Simulation summary

Ni$_2$AuIn (P6mm, no. 183), (10$\bar{1}$0) surface plane, d$_{slab}$ = 10.2 Å by HSE (remark: doubtful: it includes the strain energy of another functional's geometry) => surface energy σ 1.11 J m⁻²
MgIr2O6 (P42/mnm), (001) surface, 4.6 Å film by r²SCAN => surface energy σ 3.21 J m⁻²
Y5PtTe4 (I4/mmm), (110) surface, 11.9 Å film by PET-OMat-S (machine-learned potential) => surface energy σ 0.42 J m⁻²
Cs2Se (Fdd2), (010) surface, 19.2 Å film by HISS (remark: doubtful: it includes the strain energy of another functional's geometry) => surface energy σ 0.06 J m⁻²
Ca$_2$MgIn$_6$ (P$\bar{3}$m1, no. 164), (10$\bar{1}$0) surface plane, d$_{slab}$ = 11.1 Å by r²SCAN+SOC (remark: doubtful: it includes the strain energy of another functional's geometry) => surface energy σ 0.54 J m⁻²
SrPtGe$_3$ (I4mm, no. 107), (100) surface plane, d$_{slab}$ = 9.0 Å by r²SCAN+rVV10 (remark: doubtful: it includes the strain energy of another functional's geometry) => surface energy σ 0.96 J m⁻²
Pd$_2$AgGa (P4/mmm, no. 123), (110) surface plane, d$_{slab}$ = 4.1 Å by GGA-PBEsol => surface energy σ 1.33 J m⁻²
Au$_3$Cu (Pm$\bar{3}$m, no. 221), (311) surface plane, d$_{slab}$ = 7.2 Å by r²SCAN => surface energy σ 1.15 J m⁻²